| Formula | Symmetry | Case | Theory | Remark | Result |
|---|---|---|---|---|---|
| Mo adatom defect in free-standing monolayer WSe<sub>2</sub> (2H phase) | - | - | r2SCAN+rVV10 | the same atoms are lower as another defect; such values missed their lab check | transition level above valence band (+1/0) 0.67 eV; transition level below conduction band (+1/0) 1.04 eV; transition level relative to the vacuum level (+1/0) -4.68 eV |
| free-standing InSe monolayer with an Sb adatom | - | - | dielectric-dependent range-separated hybrid r2SCAN | such values missed their lab check | transition level above valence band (+1/0) 1.70 eV; transition level below conduction band (+1/0) 1.48 eV; transition level relative to the vacuum level (+1/0) -5.25 eV |
| zinc blende AlP | - | Sb atom occupying a P lattice site (Sb<sub>P</sub>) | G0W0@r2SCAN + r2SCAN relaxation energies | not converged with the cell's size; not checked against measurements | transition level above valence band (+1/0) 0.20 eV |
| zinc blende Si<sub>0.5</sub>Ge<sub>0.5</sub> | - | S atom occupying a Si lattice site (S<sub>Si</sub>), chemically ordered alloy, total spin moment of 0 μ_B in the +2 charge state and 1 μ_B in the +1 charge state | DD-r2SCAN | - | transition level above valence band (+2/+1) 0.34 eV; transition level below conduction band (+2/+1) 0.76 eV |
| N5 Ta3 | #63 | Mo atom occupying a Ta lattice site (Mo<sub>Ta</sub>), site 8f (6 × N, mean bond length 2.09 Å) | G0W0@r2SCAN + r2SCAN relaxation energies | less sure for a partly filled d or f shell; a charge may not be stable; not converged with the cell's size; not checked against measurements | transition level above valence band (+1/0) 1.64 eV |
| zincite (ZnO) | - | vacancy-H pair (Va<sub>Zn</sub>–H<sub>i</sub>), lowest-energy configuration for each charge state | DD-r2SCAN | not checked against measurements | transition level above valence band (0/-1) 1.16 eV; pressure coefficient of the transition level's height above the valence band (0/-1) -16 meV/GPa; pressure coefficient of the transition level's depth below the conduction band (0/-1) 31 meV/GPa |
| Re on Mo's site beside O on S's site in free-standing monolayer 2H-MoS2 | - | - | DFT-HSE06 | depends on the cell's size; such values missed their lab check | transition level above valence band (0/-1) 2.44 eV; transition level below conduction band (0/-1) -0.22 eV; transition level relative to the vacuum level (0/-1) -3.94 eV |
| alpha-Si3N4 | P31c | interstitial P | DFT-HSE06 | a lower state may be missing; the host's gap may be too narrow; this method missed its lab check | transition level above valence band (0/-1) 3.36 eV; transition level below conduction band (0/-1) 2.77 eV; transition level above valence band (-1/-3) 4.85 eV; transition level below conduction band (-1/-3) 1.28 eV |
| monoclinic HfO2 | P21/c | interstitial O, in its lowest form at each charge | DFT-HSE06 | not checked against measurements | transition level above valence band (0/-2) 2.51 eV; pressure coefficient of the transition level's height above the valence band (0/-2) -3 meV/GPa; pressure coefficient of the transition level's depth below the conduction band (0/-2) 3 meV/GPa |
| C1 N4 Si2 | #41 | As atom occupying a C lattice site (As<sub>C</sub>) | DD-RSH-CAM | a lower state may be missing; this method missed its lab check | transition level above valence band (0/-1) 2.89 eV; transition level below conduction band (0/-1) 4.58 eV |
| substitutional defect Cr_W in an unsupported 2H-WS<sub>2</sub> sheet one monolayer thick | - | - | r2SCAN+rVV10 | such values missed their lab check | transition level above valence band (+1/0) -0.31 eV; transition level below conduction band (+1/0) 2.29 eV; transition level relative to the vacuum level (+1/0) -6.26 eV; transition level above valence band (0/-1) 1.77 eV; transition level below conduction band (0/-1) 0.20 eV; transition level relative to the vacuum level (0/-1) -4.18 eV |
| wurtzite AlN | #186 | C atom occupying a N lattice site (C<sub>N</sub>), total magnetization (μB): 2 for q = +1, 1 for q = 0 | DFT-HSE06 | - | transition level above valence band (+1/0) 0.71 eV; transition level below conduction band (+1/0) 4.89 eV |
| YAG (Y<sub>3</sub>Al<sub>5</sub>O<sub>12</sub>) | - | C interstitial defect (C<sub>i</sub>) | G0W0@r2SCAN + r2SCAN relaxation energies | a lower state may be missing; an unsure finite-size correction; the host's gap may be too narrow; not converged with the cell's size; not checked against measurements | transition level above valence band (+4/+2) 3.16 eV |
| a vacancy of Se beside a vacancy of Se in the same plane in free-standing monolayer 1T-PtSe2 | - | - | r2SCAN+rVV10 | such values missed their lab check | transition level above valence band (+1/0) 0.22 eV; transition level below conduction band (+1/0) 1.35 eV; transition level relative to the vacuum level (+1/0) -5.73 eV; transition level above valence band (0/-1) 1.45 eV; transition level below conduction band (0/-1) 0.12 eV; transition level relative to the vacuum level (0/-1) -4.50 eV |
| wurtzite GaN | #186 | Cu interstitial defect (Cu<sub>i</sub>) | DD-RSH-CAM | not converged with the cell's size; a lower state may be missing; less sure for a partly filled d or f shell; this method missed its lab check | transition level above valence band (+2/+1) 0.62 eV; transition level below conduction band (+2/+1) 3.02 eV |
| monoclinic ZrO<sub>2</sub> | - | Re atom occupying a Zr lattice site (Re<sub>Zr</sub>), lowest-energy configuration for each charge state | DD-r2SCAN | not checked against measurements | transition level above valence band (+2/+1) 2.23 eV; pressure coefficient of the transition level's height above the valence band (+2/+1) 1 meV/GPa; pressure coefficient of the transition level's depth below the conduction band (+2/+1) 1 meV/GPa |
| substitutional defect Y_Mo in an unsupported 2H-MoSe<sub>2</sub> sheet one monolayer thick | - | - | dielectric-dependent range-separated hybrid r2SCAN | such values missed their lab check | transition level above valence band (+1/0) 0.15 eV; transition level below conduction band (+1/0) 2.29 eV; transition level relative to the vacuum level (+1/0) -5.84 eV; transition level above valence band (0/-1) 1.17 eV; transition level below conduction band (0/-1) 1.27 eV; transition level relative to the vacuum level (0/-1) -4.82 eV |
| InGaZnO4 | P2/m | Sn on Ga's site next to a vacancy of O, with its cations ordered, on the O site with 1 Ga + 3 In neighbours at a mean 2.15 Å, net spin 0 μB at charge +3 and 1 μB at charge +2, in a metastable form at charge +2 | DD-r2SCAN | one charge is never the lowest (negative U); the pair isn't bound at some charges | transition level above valence band (+3/+2) 2.14 eV; transition level below conduction band (+3/+2) 1.94 eV |
| diamond cubic Si | #227 | F-F pair (F<sub>i</sub>–F<sub>i</sub>), lowest-energy configuration for each charge state | DD-r2SCAN | the pair may not be bound; one charge would lose its carrier to a band | transition level above valence band (+2/0) -0.07 eV; pressure coefficient of the transition level's height above the valence band (+2/0) -34 meV/GPa; pressure coefficient of the transition level's depth below the conduction band (+2/0) 17 meV/GPa |
| free-standing 1T-PtS<sub>2</sub> monolayer with Pd at the Pt site | - | - | r2SCAN+rVV10 | such values missed their lab check | transition level above valence band (0/-1) 2.13 eV; transition level below conduction band (0/-1) -0.07 eV; transition level relative to the vacuum level (0/-1) -4.55 eV |
| rhombohedral BaTiO<sub>3</sub> | - | Cu interstitial defect (Cu<sub>i</sub>) | DD-RSH-CAM | a lower state may be missing; less sure for a partly filled d or f shell; this method missed its lab check | transition level above valence band (+3/+2) 1.01 eV; transition level below conduction band (+3/+2) 4.29 eV; transition level above valence band (+2/+1) 3.83 eV; transition level below conduction band (+2/+1) 1.47 eV |
| Ru atom dissolved interstitially in amorphous MgSiO<sub>3</sub> | - | mean of per-cell minimum-energy sites | PBEsol on r2SCAN geometries | not checked against measurements; a learned potential made the glass; inside a band | transition level above valence band (+4/+3) -0.07 eV |
| diamond (C) | - | vanadium on a lattice site | DD-RSH-CAM | less sure for a partly filled d or f shell; this method missed its lab check | transition level above valence band (+1/0) 1.37 eV; transition level below conduction band (+1/0) 4.19 eV; transition level above valence band (0/-1) 3.05 eV; transition level below conduction band (0/-1) 2.51 eV |
| interstitial O in amorphous In-Ga oxide (In:Ga = 2:1) | - | mean over sites | DFT-HSE06 | a learned potential made the glass; not checked against measurements, and a related check on crystals missed | transition level above valence band (0/-2) 1.66 eV |